First-principles data

| Crystal | System | Method | Remark | Result |
|---|---|---|---|---|
| freestanding (100)-oriented Hf₀.₅Zr₀.₅O₂ thin film 8 cation layers thick, cut from the ferroelectric orthorhombic Pca2_1 phase | 2 H₂O adsorbed for every 26 Å² of each face, alternately stacked Hf and Zr planes, polar direction parallel to c | LDA on r2SCAN+rVV10 geometries | the same calculation in r2SCAN+rVV10 missed its lab check | γ_surf (mean of both faces, relative to the crystal and free H2O at 0 K) -0.48 J/m2; ΔE_ads per H₂O vs. the bare slab (exothermic if negative) -1.835 eV |
| unsupported 8-cation-layer ZrO₂ (100) slab cleaved from the tetragonal P42/nmc phase | orientation given for a 3.6 × 3.6 × 5.2 Å bulk cell, each surface with 3 NH in place of 3 O per 37 Å² | r2SCAN+rVV10 | not checked against measurements; it may have no barrier to the lower form; only metastable | γ_surf (mean of both faces, relative to the crystal and free NH3 and H2O at 0 K) 3.02 J/m2; E_rel w.r.t. bulk monoclinic P21/c, NH₃(g) and H₂O(g) at 0 K 941.7 meV per cation; ΔE above the lowest-energy configuration found for the same film 10 meV per cation |
| isolated HfO₂(110) slab of 8 cation layers cleaved from the bulk polar orthorhombic Pmn21 phase | indexing cell: 3.4 × 5.1 × 3.8 Å, adsorbates: none | r2SCAN+rVV10 | not checked against measurements | γ_surf (mean of both faces) 1.66 J/m2; excess energy over the monoclinic bulk crystal (space group P21/c) 411.7 meV per cation; energy of the parent bulk crystal relative to the bulk monoclinic (P21/c) phase 109.9 meV per cation; abs. face-to-face vacuum-level offset 0.01 eV |